DFT results

* a-HfO2 with 6.7 F/nm², reaction Ru(tmm)(CO)3 → Ru(tmm)(CO)2* + CO (Ru(tmm)(CO)3 = tricarbonyl(trimethylenemethane)ruthenium) at a full inhibitor layer of aniline (bound by aniline → aniline*; 3.3 per nm²), less one molecule per cell,, cell footprint 1.19 nm²: optB88-vdW//r2SCAN+rVV10 (remark: not checked against measurements; one patch of a glass that a learned potential made; the slab has a lower form) transition-state energy (relative to the separated reactants) 0.97 eV, activation barrier (from the adsorbed state) 1.93 eV, shift of the transition-state energy by the inhibitor (inhibited less uninhibited surface, each at its best site) 0.40 eV, reaction energy (from the separated reactants to the adsorbed products) 0.67 eV, reaction energy (from the separated reactants to the separated products) 1.06 eV